Computed values

When tetragonal (P42/nmc) HfO2 with Ti on 6.25% of the cation sites (clamped to the polar phase's (111) plane at -1% biaxial strain, in its own lowest orientation, one quasi-random Hf30Ti2O64 cell) is calculated with r2SCAN+rVV10 (remark: this method missed its lab check; the tetragonal cell is distorted, and is tetragonal only on average; linear only in small fields), the direction-averaged clamped-strain static permittivity is 35.2, the zero-frequency out-of-plane permittivity, strain-clamped, with the fourfold axis roughly 55° from the film normal is 31.0, the lowest principal static dielectric constant at constant strain is 18.2, the intermediate principal low-frequency dielectric constant at constant strain, ionic plus electronic is 36.4 and the maximum principal static dielectric constant, strain-clamped is 51.1.
We ran r2SCAN+rVV10 on oxygen-deficient m-ZrO2, S.G. P21/c, 3.12% of the oxygen sublattice vacant without charge compensation (Zr32O62 cell at its equilibrium lattice parameters) (remark: not checked against measurements) and found that its direction-averaged clamped-strain static permittivity is 20.1, its orientationally averaged ε∞ is 5.50, its lowest principal static dielectric constant at constant strain is 16.3, its intermediate principal low-frequency dielectric constant at constant strain, ionic plus electronic is 21.2 and its maximum principal static dielectric constant, strain-clamped is 22.9.
We ran DFT (LDA) on t-HfO2:Y (P42/nmc) with 6.25% Y on the cation sublattice and 1.56% charge-compensating V_O on the O sublattice (in-plane lattice fixed to the polar phase's (001) plane at +3% biaxial strain, most stable orientation of this phase, one Hf30Y2O63 special quasirandom structure) (remark: the same calculation in r2SCAN+rVV10 missed its lab check; the tetragonal cell is distorted, and is tetragonal only on average) and found that its direction-averaged clamped-strain static permittivity is 25.9, its zero-frequency out-of-plane permittivity, strain-clamped, with in-plane fourfold axis is 26.3, its lowest principal static dielectric constant at constant strain is 17.8, its intermediate principal low-frequency dielectric constant at constant strain, ionic plus electronic is 26.2 and its maximum principal static dielectric constant, strain-clamped is 33.7.
We ran DFT (LDA) on monoclinic (P21/c) HfO2 with Ce on 6.25% of the cation sites, with the dopants filling adjacent cation planes in turn, normal to the polar phase's c axis (stress-free, Hf30Ce2O64 cell) and found that its direction-averaged clamped-strain static permittivity is 18.3, its lowest principal static dielectric constant at constant strain is 15.1, its intermediate principal low-frequency dielectric constant at constant strain, ionic plus electronic is 19.0 and its maximum principal static dielectric constant, strain-clamped is 20.9.
We ran DFT (PBEsol) on gadolinium–scandium co-doped tetragonal HfO2 (P42/nmc), on 3.12% and 3.12% of cation sites respectively, with 1.56% of O sites vacant as compensation (fully relaxed Hf30GdScO63 supercell, one special quasi-random structure) (remark: the same calculation in r2SCAN+rVV10 missed its lab check; the tetragonal cell is distorted, and is tetragonal only on average) and found that its direction-averaged clamped-strain static permittivity is 35.8, its lowest principal static dielectric constant at constant strain is 20.8, its intermediate principal low-frequency dielectric constant at constant strain, ionic plus electronic is 38.4 and its maximum principal static dielectric constant, strain-clamped is 48.4.
We ran DFT (PBEsol) on polar Pca2₁ Hf0.5Zr0.5O2 containing Dy on 12.5% of cation sites together with compensating O-site vacancies on 3.12% of O sites (fully relaxed Hf14Zr14Dy4O62 supercell, one special quasi-random structure) and found that its direction-averaged clamped-strain static permittivity is 25.8, its static dielectric tensor component ε11 at fixed strain, with 1 along the long axis a is 21.8, its static dielectric tensor component ε22 at constant strain is 26.0 and its κ along the polar axis c (static, fixed strain) is 29.5.
We ran DFT (PBEsol) on tetragonal (P42/nmc) Hf0.5Zr0.5O2 with Si on 6.25% of the cation sites (clamped to the polar phase's (111) plane at -2% biaxial strain, in its own lowest orientation, one quasi-random Hf15Zr15Si2O64 cell) (remark: the same calculation in r2SCAN+rVV10 missed its lab check; the tetragonal cell is distorted, and is tetragonal only on average) and found that its direction-averaged clamped-strain static permittivity is 29.9, its zero-frequency out-of-plane permittivity, strain-clamped, with the fourfold axis roughly 55° from the film normal is 27.5, its lowest principal static dielectric constant at constant strain is 20.1, its intermediate principal low-frequency dielectric constant at constant strain, ionic plus electronic is 28.0 and its maximum principal static dielectric constant, strain-clamped is 41.7.
When a tetragonal (P42/nmc) HfO2 supercell with 12.5 Al atoms per 100 cation sites and 3.12 compensating vacancies per 100 O sites, with the dopants filling consecutive cation planes stacked along [001] of the polar phase (Hf28Al4O62 cell at its equilibrium lattice parameters) is calculated with hybrid DFT (HSE06) (remark: the same calculation in r2SCAN+rVV10 missed its lab check; the tetragonal cell is distorted, and is tetragonal only on average), the direction-averaged clamped-strain static permittivity is 23.8, the lowest principal static dielectric constant at constant strain is 16.4, the intermediate principal low-frequency dielectric constant at constant strain, ionic plus electronic is 23.2 and the maximum principal static dielectric constant, strain-clamped is 31.7.
When ferroelectric Pca21-phase Hf0.25Zr0.75O2 with uncompensated V_O (3.12% of O sites) (fully relaxed Zr24Hf8O62 supercell, one special quasi-random structure) is calculated with hybrid DFT (HSE06) (remark: not checked against measurements), the direction-averaged clamped-strain static permittivity is 23.6, the orientationally averaged ε∞ is 4.98, the static dielectric tensor component ε11 at fixed strain, with 1 along the long axis a is 20.5, the static dielectric tensor component ε22 at constant strain is 25.4 and the κ along the polar axis c (static, fixed strain) is 25.0.
When polar orthorhombic (Pca21) ZrO2 with Al on 6.25% of the cation sites and Ta on 6.25% of the cation sites ((001) film, -2% epitaxial strain, one Zr28Al2Ta2O64 SQS supercell) is calculated with DFT (PBEsol) (remark: not checked against measurements), the direction-averaged clamped-strain static permittivity is 24.9, the out-of-plane static dielectric constant at fixed strain is 28.2, the orientationally averaged ε∞ is 5.48, the static dielectric tensor component ε11 at fixed strain, with 1 along the long axis a is 20.7, the static dielectric tensor component ε22 at constant strain is 25.9 and the κ along the polar axis c (static, fixed strain) is 28.2.
We ran DFT (LDA) on polar orthorhombic (Pca21) ZrO2 with Y on 12.5% of the cation sites and W on 6.25% of the cation sites (fully relaxed Zr26Y4W2O64 supercell, one special quasi-random structure) and found that its direction-averaged clamped-strain static permittivity is 25.7, its static dielectric tensor component ε11 at fixed strain, with 1 along the long axis a is 21.7, its static dielectric tensor component ε22 at constant strain is 28.5 and its κ along the polar axis c (static, fixed strain) is 26.9.
When polar Pca2₁ ZrO2 containing Mg on 3.12% of cation sites together with compensating O-site vacancies on 1.56% of O sites ((001) film, 0% epitaxial strain, one Zr31MgO63 SQS supercell) is calculated with r2SCAN+rVV10 (remark: not checked against measurements), the direction-averaged clamped-strain static permittivity is 24.9, the out-of-plane static dielectric constant at fixed strain is 27.4, the orientationally averaged ε∞ is 4.98, the static dielectric tensor component ε11 at fixed strain, with 1 along the long axis a is 21.1, the static dielectric tensor component ε22 at constant strain is 26.2 and the κ along the polar axis c (static, fixed strain) is 27.4.
When TiO2:Zr (rutile, 1 Zr_Ti in 8 f.u.) (pseudomorphic (101) film on IrO2, single-domain P-1 phase, ideal rutile frame, at 0 K and constant strain) is calculated with DFT (PBEsol) (remark: the same calculation in r2SCAN+rVV10 missed its lab check; a very soft mode makes the permittivity uncertain normal to the film; for one orientation of the dopants; undoped rutile TiO2 comes out much too soft), the average total (electronic + ionic) dielectric constant is 238, the static k value in the film thickness direction is 436, the static κ along the a axis is 216, the static κ along the b axis is 134 and the zero-frequency relative permittivity for E ∥ c is 364.
We ran DFT (LDA) on TiO2 anatase ((100) film at -1% biaxial strain, space group Imma, the ideal anatase cell's axes, single domain at 0 K and fixed strain) (remark: the same calculation in r2SCAN+rVV10 missed its lab check) and found that its average total (electronic + ionic) dielectric constant is 44.0, its static k value in the film thickness direction is 60.4, its static κ along the a axis is 60.4, its static κ along the b axis is 45.3 and its zero-frequency relative permittivity for E ∥ c is 26.2.
We ran r2SCAN+rVV10 on monoclinic (P21/c) HfO2 with Y on 12.5% of the cation sites and compensating vacancies on 3.12% of the O sites, with the dopants filling adjacent cation planes in turn, normal to the polar phase's a axis (Hf28Y4O62 cell at its equilibrium lattice parameters) and found that its direction-averaged clamped-strain static permittivity is 16.8, its lowest principal static dielectric constant at constant strain is 14.2, its intermediate principal low-frequency dielectric constant at constant strain, ionic plus electronic is 17.6 and its maximum principal static dielectric constant, strain-clamped is 18.7.
When polar orthorhombic (Pca21) ZrO2 with uncompensated vacancies on 3.12% of the O sites ((111) film at -2% biaxial strain, Zr32O62 cell) is calculated with r2SCAN+rVV10 (remark: not checked against measurements), the direction-averaged clamped-strain static permittivity is 23.8, the out-of-plane static dielectric constant at fixed strain is 25.2, the orientationally averaged ε∞ is 5.51, the static dielectric tensor component ε11 at fixed strain, with 1 along the long axis a is 20.7, the static dielectric tensor component ε22 at constant strain is 24.8 and the κ along the polar axis c (static, fixed strain) is 26.0.
We ran DFT (PBEsol) on t-Hf0.5Zr0.5O2:Sr (P42/nmc) with 3.12% Sr on the cation sublattice and 1.56% charge-compensating V_O on the O sublattice (in-plane lattice fixed to the polar phase's (001) plane at -3% biaxial strain, most stable orientation of this phase, one Zr16Hf15SrO63 special quasirandom structure) (remark: the same calculation in r2SCAN+rVV10 missed its lab check) and found that its direction-averaged clamped-strain static permittivity is 51.1, its out-of-plane static k value at fixed strain (4-fold axis perpendicular to the film plane) is 21.3, its lowest principal static dielectric constant at constant strain is 20.9, its intermediate principal low-frequency dielectric constant at constant strain, ionic plus electronic is 52.6 and its maximum principal static dielectric constant, strain-clamped is 79.8.
When SrTiO3 perovskite (single-domain P-1 phase at 0 K, (111) thin film with -2% in-plane biaxial strain, axes apc ≤ bpc ≤ cpc, strain held fixed) is calculated with DFT (PBEsol) (remark: the same calculation in r2SCAN+rVV10 missed its lab check; a very soft mode makes the permittivity uncertain normal to the film; functionals disagree over twofold along one direction; omits the quantum motion that keeps real SrTiO3 non-polar), the average total (electronic + ionic) dielectric constant is 560, the static k value in the film thickness direction is 900, the static κ along the a axis is 620, the static κ along the b axis is 590 and the zero-frequency relative permittivity for E ∥ c is 450.
When t-ZrO2:Ba (P42/nmc) with 3.12% Ba on the cation sublattice and 1.56% charge-compensating V_O on the O sublattice (in-plane lattice fixed to the polar phase's (001) plane at -2% biaxial strain, most stable orientation of this phase, one Zr31BaO63 special quasirandom structure) is calculated with DFT (LDA) (remark: the same calculation in r2SCAN+rVV10 missed its lab check), the direction-averaged clamped-strain static permittivity is 43.2, the out-of-plane static k value at fixed strain (4-fold axis perpendicular to the film plane) is 22.7, the lowest principal static dielectric constant at constant strain is 22.7, the intermediate principal low-frequency dielectric constant at constant strain, ionic plus electronic is 49.6 and the maximum principal static dielectric constant, strain-clamped is 57.3.
We ran r2SCAN+rVV10 with PBEsol's Born charges and ε∞ on oxygen-deficient Er-doped rutile TiO2 (2 Ti-site Er and 1 O vacancy in 16 f.u.) (energetically most favorable arrangement found, no external stress, P1 space group, axes of the rutile parent cell with a ≤ b, single-domain fixed-cell response at 0 K) (remark: this method missed its lab check; the rutile cell can't hold a distortion that may lower it; the cell is polar, so this may be a frozen ferroelectric's response; undoped rutile TiO2 comes out much too soft) and found that its average total (electronic + ionic) dielectric constant is 91.3, its static κ along the a axis is 66.6, its static κ along the b axis is 66.7 and its zero-frequency relative permittivity for E ∥ c is 141.
When tetragonal (P42/nmc) Hf0.5Zr0.5O2 with Sr on 3.12% of the cation sites and compensating vacancies on 1.56% of the O sites (stress-free, one quasi-random Zr16Hf15SrO63 cell) is calculated with r2SCAN+rVV10 (remark: this method missed its lab check; the tetragonal cell is distorted, and is tetragonal only on average; functionals disagree widely; the atoms moved further after the cell was relaxed, which leaves some stress), the direction-averaged clamped-strain static permittivity is 37.4, the lowest principal static dielectric constant at constant strain is 21.5, the intermediate principal low-frequency dielectric constant at constant strain, ionic plus electronic is 43.8 and the maximum principal static dielectric constant, strain-clamped is 46.9.
We ran DFT (LDA) on polar Pca2₁ ZrO2 containing Lu on 6.25% of cation sites together with compensating O-site vacancies on 1.56% of O sites ((001) film, 0% epitaxial strain, one Zr30Lu2O63 SQS supercell) (remark: not checked against measurements) and found that its direction-averaged clamped-strain static permittivity is 24.5, its out-of-plane static dielectric constant at fixed strain is 26.6, its orientationally averaged ε∞ is 5.41, its static dielectric tensor component ε11 at fixed strain, with 1 along the long axis a is 20.9, its static dielectric tensor component ε22 at constant strain is 26.0 and its κ along the polar axis c (static, fixed strain) is 26.6.
We ran DFT (r2SCAN) on monoclinic (P21/c) ZrO2 (clamped to the polar phase's (111) plane at +1% biaxial strain, in its own lowest orientation) (remark: not checked against measurements) and found that its direction-averaged clamped-strain static permittivity is 21.6, its static ε^S33 in the film frame, long axis at ~55° and twofold axis at ~55° to the film normal, normal within the obtuse monoclinic angle is 22.8, its orientationally averaged ε∞ is 5.04, its lowest principal static dielectric constant at constant strain is 18.7, its intermediate principal low-frequency dielectric constant at constant strain, ionic plus electronic is 22.6 and its maximum principal static dielectric constant, strain-clamped is 23.7.
When tetragonal (P42/nmc) ZrO2 with La on 6.25% of the cation sites, Ga on 6.25% of the cation sites and compensating vacancies on 3.12% of the O sites (stress-free, one quasi-random Zr28La2Ga2O62 cell) is calculated with hybrid DFT (HSE06) (remark: the same calculation in r2SCAN+rVV10 missed its lab check; the tetragonal cell is distorted, and is tetragonal only on average), the direction-averaged clamped-strain static permittivity is 29.9, the lowest principal static dielectric constant at constant strain is 26.0, the intermediate principal low-frequency dielectric constant at constant strain, ionic plus electronic is 29.0 and the maximum principal static dielectric constant, strain-clamped is 34.7.